Calculated properties

formula; space group; system; method; result; measured
Mn4ZnGaC2; P-6m2; -; r2SCAN; calculated band gap 0.00 eV; -
(110) CaSc2In3 surface; No. 123; thickness t = 10.1 Å; HSE12s; electron work function 3.64 eV; -
(110) cadmium(II) fluoride surface; No. 136; thickness t = 14.5 Å; PBEsol; calculated band gap 2.41 eV; bulk CdF2 (cubic fluorite, Fm-3m): band gap 8.0 eV
GaB3N2P2; No. 8; Si substituting for Ga (3-fold site), 1 out of 4; r2SCAN+D3(BJ); electronic DOS in a window of about ±0.4 eV centered on the Fermi energy 0.132 states/eV per atom; -
(001) Rb2ZrCl2I4 surface; No. 12; thickness t = 19.2 Å; HSE06; CBM depth below vacuum 3.30 eV; -
RbNaS; No. 129; Ag substituting for Na, 1 out of 8; PET-OMat-S (machine-learned potential); substitution energy 1.36 eV; -
Cs2RbK2CuSb2; No. 166; neutral Rb-site vacancy, 32-site supercell; vdW-DF2; "total spin moment ms of the cell 0.995 Bohr magnetons; maximum local spin moment 0.035 Bohr magnetons"; -
MgLaNO; No. 26; neutral N-site vacancy, 32-site supercell; r2SCAN; "total spin moment ms of the cell 1 Bohr magnetons; maximum local spin moment 0.040 Bohr magnetons"; -
magnesium telluride; No. 216; P substituting for Te, 1 out of 16; r2SCAN; substitution energy 2.40 eV; -
(11-20) Zr2In surface; No. 194; thickness t = 10.0 Å; r2SCAN+rVV10+SOC; E_surf 1.76 J/m2; -
Chevrel-phase Mo3Te4; -; -; LDA; calculated largest Eg near the Fermi energy 0.629 eV; band gap 0 eV (hR15, a metal, no gap)
(10-10) ordered Sn0.25Si0.25Ge0.5 surface; No. 164; hydrogen-terminated film, 14.3 Å thick; HSE06; calculated band gap 0.74 eV; -